Calculated properties

At the r2SCAN level, MnNi14Ge (P4/mmm) shows an average Bader charge of Mn of 0.68 e, an average Bader charge of Ni of -0.06 e and an average Bader charge of Ge of 0.17 e. According to r2SCAN, Sc2Co3Al (P6_3/mmc) has an average Bader charge of Sc of 1.47 e, an average Bader charge of Co of -1.18 e and an average Bader charge of Al of 0.60 e. At the r2SCAN+rVV10 level, UBr2Cl (Cmcm) shows an average Bader charge of U of 2.03 e, an average Bader charge of Br of -0.66 e and an average Bader charge of Cl of -0.70 e. According to r2SCAN, double perovskite LiLa2SbO6 has an average Bader charge of Li of 0.91 e, an average Bader charge of La of 2.18 e, an average Bader charge of Sb of 3.00 e and an average Bader charge of O of -1.38 e. According to r2SCAN+rVV10, AuAlSe2 (P2_1/m) has an average Bader charge of Au of -0.01 e, an average Bader charge of Al of 2.21 e and an average Bader charge of Se of -1.10 e. At the r2SCAN level, Ca2La3Rh2 (C2/m) shows an average Bader charge of Ca of 1.16 e, an average Bader charge of La of 0.67 e and an average Bader charge of Rh of -2.16 e. At the r2SCAN level, Sr2Ni3RhAs4 (P-4m2) shows an average Bader charge of Sr of 1.38 e, an average Bader charge of Ni of -0.06 e, an average Bader charge of Rh of -0.40 e and an average Bader charge of As of -0.55 e. At the r2SCAN+U level, TaV2MoO6 (R3) shows an average Bader charge of Ta of 2.92 e, an average Bader charge of V of 1.58 e, an average Bader charge of Mo of 1.92 e and an average Bader charge of O of -1.33 e. According to r2SCAN, Ba3OsN3 (P6_3/m) has an average Bader charge of Ba of 1.24 e, an average Bader charge of Os of 0.76 e and an average Bader charge of N of -1.45 e. According to r2SCAN+rVV10, SrAu2Sb2 (P4/nmm) has an average Bader charge of Sr of 1.48 e, an average Bader charge of Au of -0.79 e and an average Bader charge of Sb of 0.05 e. At the r2SCAN level, SrCaF4 (I41/amd) shows an average Bader charge of Sr of 1.71 e, an average Bader charge of Ca of 1.70 e and an average Bader charge of F of -0.85 e. According to r2SCAN+rVV10, C7H7NO4S (P2_1/c) has an average Bader charge of C of -0.02 e, an average Bader charge of H of 0.12 e, an average Bader charge of O of -0.93 e, an average Bader charge of N of 0.37 e and an average Bader charge of S of 2.64 e. According to r2SCAN+rVV10, Ho7FeI12 (R-3) has an average Bader charge of Ho of 1.56 e, an average Bader charge of Fe of -2.58 e and an average Bader charge of I of -0.69 e. At the r2SCAN+rVV10 level, C13H12N2O3 (P-1) shows an average Bader charge of C of 0.39 e, an average Bader charge of H of 0.10 e, an average Bader charge of O of -1.19 e and an average Bader charge of N of -1.34 e. At the r2SCAN level, ZrZnGe (I4/mmm) shows an average Bader charge of Zr of 1.42 e, an average Bader charge of Zn of -0.09 e and an average Bader charge of Ge of -1.33 e. At the r2SCAN level, Mo2Ga3Al4 (C2/m) shows an average Bader charge of Mo of -1.05 e, an average Bader charge of Ga of -0.44 e and an average Bader charge of Al of 0.86 e. According to r2SCAN+rVV10, NbTeBr3 (P2/c) has an average Bader charge of Nb of 1.64 e, an average Bader charge of Te of -0.06 e and an average Bader charge of Br of -0.52 e. At the r2SCAN level, Sc3Ru2Ir (P-3m1) shows an average Bader charge of Sc of 1.53 e, an average Bader charge of Ru of -1.35 e and an average Bader charge of Ir of -1.90 e. At the r2SCAN level, Cu3(AsF6)F6 (Im-3m) shows an average Bader charge of Cu of 1.62 e, an average Bader charge of As of 3.29 e and an average Bader charge of F of -0.68 e. According to r2SCAN, Sr5Au2Ge2 (Cmce) has an average Bader charge of Sr of 1.32 e, an average Bader charge of Au of -1.54 e and an average Bader charge of Ge of -1.77 e. At the r2SCAN level, Na3Mn2TiSe6 (C2/m) shows an average Bader charge of Na of 0.85 e, an average Bader charge of Mn of 1.22 e, an average Bader charge of Ti of 1.78 e and an average Bader charge of Se of -1.13 e. At the r2SCAN level, Pd8Zn2S (Immm) shows an average Bader charge of Pd of -0.10 e, an average Bader charge of Zn of 0.55 e and an average Bader charge of S of -0.33 e. At the r2SCAN+U+rVV10 level, MgV6O5F19 (P1) shows an average Bader charge of Mg of 1.80 e, an average Bader charge of V of 2.44 e, an average Bader charge of O of -0.87 e and an average Bader charge of F of -0.64 e. According to r2SCAN, TaRhPt2 (Amm2) has an average Bader charge of Ta of 1.77 e, an average Bader charge of Rh of -0.37 e and an average Bader charge of Pt of -0.70 e. According to r2SCAN, Sr5Ca2Mg (Pbam) has an average Bader charge of Sr of 0.82 e, an average Bader charge of Ca of -1.02 e and an average Bader charge of Mg of -2.08 e. According to r2SCAN, Ca2LaZn4 (Immm) has an average Bader charge of Ca of 1.31 e, an average Bader charge of La of 1.38 e and an average Bader charge of Zn of -1.00 e. According to r2SCAN, Zr6MoRh (I4/mmm) has an average Bader charge of Zr of 0.52 e, an average Bader charge of Mo of -1.21 e and an average Bader charge of Rh of -1.88 e. According to r2SCAN+rVV10, C22H4F8O2 (P-1) has an average Bader charge of C of 0.32 e, an average Bader charge of H of 0.14 e, an average Bader charge of O of -1.18 e and an average Bader charge of F of -0.67 e. According to r2SCAN, Bi12O16(AsO4) (I23) has an average Bader charge of Bi of 1.84 e, an average Bader charge of As of 2.75 e and an average Bader charge of O of -1.24 e. At the r2SCAN+rVV10 level, Rb4Ce3PrS8 (R-3m) shows an average Bader charge of Rb of 0.80 e, an average Bader charge of Ce of 1.89 e, an average Bader charge of Pr of 1.97 e and an average Bader charge of S of -1.35 e. According to r2SCAN, BaScIn (P4/nmm) has an average Bader charge of Ba of 1.12 e, an average Bader charge of Sc of 1.35 e and an average Bader charge of In of -2.46 e. At the r2SCAN level, Sr2Au3Al4Sb (P-4m2) shows an average Bader charge of Sr of 1.39 e, an average Bader charge of Au of -2.44 e, an average Bader charge of Al of 1.44 e and an average Bader charge of Sb of -1.20 e.